Computed values

[HSE06+D3(BJ)] SnZrGe2Si2N8 (Pm), Al substituting for Ge (site 1 of 2), 1 in 6 (remark: doubtful: the step to a band edge, which was taken from another method's bands, may not hold here): calculated largest Eg near the Fermi energy = 2.112 eV, calculated energy separation between the highest filled and lowest empty states = 0.523 eV